lanthanum magnesium telluride (La2Mg2Te5) (Pnma) | r²SCAN+rVV10 | total magnetic moment per atom: 0.00 μB/atom
ScZr2SiP2S12Cl (P-1) | r²SCAN+rVV10 | total magnetic moment per atom: 0.00 μB/atom
intermetallic Cr3Ru4Zn (Im-3m) | DFT-r2SCAN | total magnetic moment per atom: 0.15 μB/atom
In4As2Se3 (Imm2) | r²SCAN+rVV10 | total magnetic moment per atom: 0.00 μB/atom
Zn3GaN3 (P21/c) | DFT-r2SCAN | total magnetic moment per atom: 0.00 μB/atom
IrN2O7 (Cm) | r²SCAN+rVV10 | total magnetic moment per atom: 0.00 μB/atom
lanthanum terbium titanium oxide (La2TbTiO6) (Cmc2_1) | r²SCAN+U (remark: 4f moments left out; the magnetic order is undecided) | total magnetic moment per atom: 0.10 μB/atom
Al4O5 (P21/c) | DFT-r2SCAN | total magnetic moment per atom: 0.00 μB/atom